Task: estimate the DFT (r2SCAN) result for the Sn_Ga defect (site 1 of 3) in Ga3Al5N7As (space group Cm) (1/6 substitution).
Answer: density of states within about 0.4 eV of the Fermi level 0.071 states/eV per atom

Task: estimate the WC result for a (1 0 0) slab of BeCd3S4 (space group I-42m) (14.0 Å thick film).
Answer: electron affinity 5.4 eV

Task: estimate the PET-OMAD-S (machine-learned potential) result for GaAlBAs3 (space group Imm2).
Answer: energy of formation -0.1 eV/atom

Task: estimate the vdW-DF2 result for Co4CuNi3P4 (space group I-42m) (remark: doubtful: it includes the strain energy of another functional's geometry).
Answer: energy of formation -0.1 eV/atom

Task: estimate the DFT (r2SCAN) result for a (11-20) slab of MnFe3Co3 (space group R3m) (4.9 Å thick film).
Answer: net moment 2.7 μB/atom

Task: estimate the DFT (r2SCAN) result for the neutral v_Zr defect in Zr2InAl (space group P4/mmm) (32-atom cell, μi = μi(pure element)).
Answer: defect formation energy 1.9 eV

Q: What does MS-PBEl give for a (10-10) slab of PdZn5 (space group P-62m) (16.3 Å thick film) (remark: doubtful: it includes the strain energy of another functional's geometry)?
A: The surface energy is 0.9 J/m2.

Q: What does OFR2 give for HfGaAl (space group P4/nmm) (remark: doubtful: it includes the strain energy of another functional's geometry)?
A: The energy of formation is -0.4 eV/atom.